Q: What does r2SCAN give for CrRh2Sb [I4/mmm]?
A: The Rh 4d PDOS per atom integrated over occupied states is 8.5, the band center ε_4d − EF of occupied Rh states is -3.01 eV, the Cr 3d PDOS per atom integrated over occupied states is 5.0, the band center ε_3d − EF of occupied Cr states is -2.15 eV, the Sb 5s PDOS per atom integrated over occupied states is 1.5 and the band center ε_5s − EF of occupied Sb states is -11.22 eV.

Q: What does r2SCAN give for Pt4MgBa2Sb3 [P-4m2]?
A: The Ba 5p PDOS per atom integrated over occupied states is 6.0, the band center ε_5p − EF of occupied Ba states is -13.51 eV, the Pt 5d PDOS per atom integrated over occupied states is 9.3, the band center ε_5d − EF of occupied Pt states is -3.31 eV, the Sb 5s PDOS per atom integrated over occupied states is 1.7 and the band center ε_5s − EF of occupied Sb states is -9.97 eV.

Task: estimate the r2SCAN+U+rVV10 result for (NH4)2Be2NiF8·6H2O [P21/c].
Answer: O 2p PDOS per atom integrated over occupied states 5.1, mean energy of the filled oxygen 2p states measured from the valence band edge -3.97 eV, F 2p PDOS per atom integrated over occupied states 5.6 and mean energy of the filled fluorine 2p states measured from the valence band edge -3.25 eV

Task: estimate the r2SCAN result for Ga2Au2AgMgY3 [Amm2].
Answer: Y 4d PDOS per atom integrated over occupied states 2.2, band center ε_4d − EF of occupied Y states -2.37 eV, Ag 4d PDOS per atom integrated over occupied states 9.7, band center ε_4d − EF of occupied Ag states -5.58 eV, Au 5d PDOS per atom integrated over occupied states 9.5 and band center ε_5d − EF of occupied Au states -5.25 eV

Task: estimate the r2SCAN result for Ru2CoW [P4/mmm].
Answer: W 5d PDOS per atom integrated over occupied states 4.8, band center ε_5d − EF of occupied W states -3.49 eV, Co 3d PDOS per atom integrated over occupied states 7.8, band center ε_3d − EF of occupied Co states -2.15 eV, Ru 4d PDOS per atom integrated over occupied states 7.2 and band center ε_4d − EF of occupied Ru states -3.14 eV

Task: estimate the r2SCAN+rVV10 result for La4SeS5 [Immm].
Answer: La 5d PDOS per atom integrated over occupied states 1.7, La 4f PDOS per atom integrated over occupied states 0.2, mean energy of the filled lanthanum 4f states measured from the valence band edge -1.00 eV, Se 4p PDOS per atom integrated over occupied states 4.7, mean energy of the filled selenium 4p states measured from the valence band edge -1.93 eV and S 3p PDOS per atom integrated over occupied states 4.7

Task: estimate the r2SCAN+U result for K2Mn3As3O12 [C2/c].
Answer: K 3p PDOS per atom integrated over occupied states 6.0, band center ε_3p − EF of occupied K states -12.32 eV, Mn 3d PDOS per atom integrated over occupied states 5.1, band center ε_3d − EF of occupied Mn states -3.09 eV, As 4s PDOS per atom integrated over occupied states 0.5 and band center ε_4s − EF of occupied As states -9.80 eV

Q: What does r2SCAN+rVV10 give for Cs2PdCl6 [Fm-3m]?
A: The Cs 5p PDOS per atom integrated over occupied states is 6.0, the mean energy of the filled cesium 5p states measured from the valence band edge is -5.54 eV, the Pd 4d PDOS per atom integrated over occupied states is 8.2, the mean energy of the filled palladium 4d states measured from the valence band edge is -3.28 eV, the Cl 3p PDOS per atom integrated over occupied states is 5.4 and the mean energy of the filled chlorine 3p states measured from the valence band edge is -1.25 eV.

Task: estimate the r2SCAN+U result for MgV3O13P3 [P2_1/m].
Answer: V 3d PDOS per atom integrated over occupied states 3.1, mean energy of the filled vanadium 3d states measured from the valence band edge -2.64 eV, P 3p PDOS per atom integrated over occupied states 1.0, mean energy of the filled phosphorus 3p states measured from the valence band edge -7.36 eV, O 2p PDOS per atom integrated over occupied states 5.1 and mean energy of the filled oxygen 2p states measured from the valence band edge -5.07 eV

Q: What does r2SCAN give for MnBiPbO6 [P-31c]?
A: The Bi 6p PDOS per atom integrated over occupied states is 1.1, the band center ε_6p − EF of occupied Bi states is -5.05 eV, the Mn 3d PDOS per atom integrated over occupied states is 4.8, the band center ε_3d − EF of occupied Mn states is -3.87 eV, the O 2p PDOS per atom integrated over occupied states is 4.9 and the band center ε_2p − EF of occupied O states is -3.39 eV.

Task: estimate the r2SCAN+rVV10 result for GaLa4NTe [Cmcm].
Answer: La 5d PDOS per atom integrated over occupied states 1.9, band center ε_5d − EF of occupied La states -2.03 eV, La 4f PDOS per atom integrated over occupied states 0.2, band center ε_4f − EF of occupied La states -1.89 eV, Ga 4s PDOS per atom integrated over occupied states 1.3 and band center ε_4s − EF of occupied Ga states -5.80 eV

Task: estimate the r2SCAN+rVV10 result for Sn2AgKI6 [R3].
Answer: Sn 5p PDOS per atom integrated over occupied states 1.7, I 5p PDOS per atom integrated over occupied states 5.4 and mean energy of the filled iodine 5p states measured from the valence band edge -2.51 eV

Q: What does r2SCAN give for Cr2FeIr3 [Cmmm]?
A: The Cr 3d PDOS per atom integrated over occupied states is 5.0, the band center ε_3d − EF of occupied Cr states is -2.20 eV, the Fe 3d PDOS per atom integrated over occupied states is 6.5, the band center ε_3d − EF of occupied Fe states is -3.47 eV, the Ir 5d PDOS per atom integrated over occupied states is 7.9 and the band center ε_5d − EF of occupied Ir states is -3.36 eV.

Q: What does r2SCAN give for Rh4NiCa2B4 [Fmmm]?
A: The Ni 3d PDOS per atom integrated over occupied states is 8.8, the band center ε_3d − EF of occupied Ni states is -2.53 eV, the Rh 4d PDOS per atom integrated over occupied states is 8.3, the band center ε_4d − EF of occupied Rh states is -3.43 eV, the B 2p PDOS per atom integrated over occupied states is 2.5 and the band center ε_2p − EF of occupied B states is -3.94 eV.

Q: What does r2SCAN+U give for Na4CoPoO6 [P2/c]?
A: The Co 3d PDOS per atom integrated over occupied states is 7.2, the mean energy of the filled cobalt 3d states measured from the valence band edge is -2.39 eV, the Po 6p PDOS per atom integrated over occupied states is 1.4, the mean energy of the filled polonium 6p states measured from the valence band edge is -4.85 eV, the O 2p PDOS per atom integrated over occupied states is 5.1 and the mean energy of the filled oxygen 2p states measured from the valence band edge is -2.26 eV.

Q: What does r2SCAN give for AlIn4Ti5 [P4/mmm]?
A: The Ti 3d PDOS per atom integrated over occupied states is 2.9, the band center ε_3d − EF of occupied Ti states is -1.35 eV, the In 5s PDOS per atom integrated over occupied states is 1.1, the band center ε_5s − EF of occupied In states is -6.37 eV, the In 5p PDOS per atom integrated over occupied states is 2.5 and the band center ε_5p − EF of occupied In states is -3.23 eV.

Task: estimate the r2SCAN result for NiLaCa2 [Amm2].
Answer: La 5d PDOS per atom integrated over occupied states 2.7, band center ε_5d − EF of occupied La states -1.74 eV, La 4f PDOS per atom integrated over occupied states 0.2, band center ε_4f − EF of occupied La states -1.48 eV, Ni 3d PDOS per atom integrated over occupied states 8.9 and band center ε_3d − EF of occupied Ni states -1.95 eV

Task: estimate the r2SCAN+rVV10 result for CaInBi [Pnma].
Answer: In 5s PDOS per atom integrated over occupied states 1.4, band center ε_5s − EF of occupied In states -5.32 eV, In 5p PDOS per atom integrated over occupied states 2.0, Bi 6s PDOS per atom integrated over occupied states 1.8, band center ε_6s − EF of occupied Bi states -11.10 eV and Bi 6p PDOS per atom integrated over occupied states 4.1

Task: estimate the r2SCAN+rVV10 result for Sc6PtI10 [P-1].
Answer: Pt 5d PDOS per atom integrated over occupied states 8.7, mean energy of the filled platinum 5d states measured from the valence band edge -3.98 eV, Sc 3d PDOS per atom integrated over occupied states 1.8, mean energy of the filled scandium 3d states measured from the valence band edge -2.47 eV, I 5p PDOS per atom integrated over occupied states 5.4 and mean energy of the filled iodine 5p states measured from the valence band edge -3.86 eV

Q: What does r2SCAN+U give for CoMn3O8 [R-3m]?
A: The Co 3d PDOS per atom integrated over occupied states is 6.9, the mean energy of the filled cobalt 3d states measured from the valence band edge is -3.25 eV, the Mn 3d PDOS per atom integrated over occupied states is 4.8, the mean energy of the filled manganese 3d states measured from the valence band edge is -3.64 eV, the O 2p PDOS per atom integrated over occupied states is 4.8 and the mean energy of the filled oxygen 2p states measured from the valence band edge is -2.67 eV.

Q: What does r2SCAN+rVV10 give for NbRbCs2Te4 [I-42m]?
A: The Cs 5p PDOS per atom integrated over occupied states is 6.0, the mean energy of the filled cesium 5p states measured from the valence band edge is -8.23 eV, the Rb 4p PDOS per atom integrated over occupied states is 6.0, the mean energy of the filled rubidium 4p states measured from the valence band edge is -10.98 eV, the Nb 4d PDOS per atom integrated over occupied states is 4.0 and the mean energy of the filled niobium 4d states measured from the valence band edge is -1.70 eV.

Task: estimate the r2SCAN result for SnLa2Si2 [P4/mbm].
Answer: La 5d PDOS per atom integrated over occupied states 2.2, band center ε_5d − EF of occupied La states -2.40 eV, La 4f PDOS per atom integrated over occupied states 0.2, band center ε_4f − EF of occupied La states -1.62 eV, Sn 5s PDOS per atom integrated over occupied states 1.5 and band center ε_5s − EF of occupied Sn states -7.01 eV

Q: What does r2SCAN+U give for Cu3Se2O6Cl2 [P-1]?
A: The Cu 3d PDOS per atom integrated over occupied states is 9.2, the mean energy of the filled copper 3d states measured from the valence band edge is -3.49 eV, the Se 4p PDOS per atom integrated over occupied states is 2.1, the mean energy of the filled selenium 4p states measured from the valence band edge is -5.22 eV, the Cl 3p PDOS per atom integrated over occupied states is 5.6 and the mean energy of the filled chlorine 3p states measured from the valence band edge is -1.48 eV.

Q: What does r2SCAN+U give for Pu2CsF8 [C2/m]?
A: The F 2p PDOS per atom integrated over occupied states is 5.5 and the band center ε_2p − EF of occupied F states is -5.10 eV.

Q: What does r2SCAN give for CaIrF6 [C2/m]?
A: The Ir 5d PDOS per atom integrated over occupied states is 6.4, the mean energy of the filled iridium 5d states measured from the valence band edge is -3.26 eV, the F 2p PDOS per atom integrated over occupied states is 5.6 and the mean energy of the filled fluorine 2p states measured from the valence band edge is -4.58 eV.

Task: estimate the r2SCAN result for K2SnS2O8 [R-3m].
Answer: S 3p PDOS per atom integrated over occupied states 1.2, mean energy of the filled sulfur 3p states measured from the valence band edge -6.60 eV, O 2p PDOS per atom integrated over occupied states 4.9 and mean energy of the filled oxygen 2p states measured from the valence band edge -3.35 eV

Q: What does r2SCAN+U+rVV10 give for SnCu2TlCl8 [P-1]?
A: The Tl 6s PDOS per atom integrated over occupied states is 2.0, the mean energy of the filled thallium 6s states measured from the valence band edge is -3.54 eV, the Tl 6p PDOS per atom integrated over occupied states is 0.7, the Cu 3d PDOS per atom integrated over occupied states is 9.6, the mean energy of the filled copper 3d states measured from the valence band edge is -2.58 eV and the Sn 5s PDOS per atom integrated over occupied states is 1.1.

Task: estimate the r2SCAN+rVV10 result for MoWTeSe3 [P-6m2].
Answer: W 5d PDOS per atom integrated over occupied states 5.0, mean energy of the filled tungsten 5d states measured from the valence band edge -3.41 eV, Mo 4d PDOS per atom integrated over occupied states 5.4, mean energy of the filled molybdenum 4d states measured from the valence band edge -2.83 eV, Te 5s PDOS per atom integrated over occupied states 1.8 and mean energy of the filled tellurium 5s states measured from the valence band edge -11.38 eV

Q: What does r2SCAN+rVV10 give for PbAmI4 [C2/m]?
A: The I 5p PDOS per atom integrated over occupied states is 5.2 and the mean energy of the filled iodine 5p states measured from the valence band edge is -3.77 eV.

Q: What does r2SCAN+rVV10 give for Au2BaGeSe4 [I222]?
A: The Ge 4p PDOS per atom integrated over occupied states is 2.3, the Se 4p PDOS per atom integrated over occupied states is 4.7 and the mean energy of the filled selenium 4p states measured from the valence band edge is -3.42 eV.

Q: What does r2SCAN give for Ga2ZnRuSc4 [R-3m]?
A: The Sc 3d PDOS per atom integrated over occupied states is 1.9, the band center ε_3d − EF of occupied Sc states is -1.92 eV, the Ru 4d PDOS per atom integrated over occupied states is 7.4, the band center ε_4d − EF of occupied Ru states is -2.25 eV, the Zn 3d PDOS per atom integrated over occupied states is 9.9 and the band center ε_3d − EF of occupied Zn states is -7.43 eV.

Task: estimate the r2SCAN+rVV10 result for C14H16N2O6Zn [P-1].
Answer: C 2p PDOS per atom integrated over occupied states 2.7, mean energy of the filled carbon 2p states measured from the valence band edge -5.05 eV, O 2p PDOS per atom integrated over occupied states 4.9 and mean energy of the filled oxygen 2p states measured from the valence band edge -3.12 eV